DFT results

Compound  Symmetry  Functional  Superconducting gap [meV]  Gap spread [%]  London penetration depth [nm]  Coherence length [nm]  Sommerfeld coefficient with phonon enhancement [mJ/(K² mol of formula units)]  States of both spins at Fermi level [per eV per atom]
PtSbSe  P213  DFT-r2SCAN  0.13  56  72  460  5.1  0.48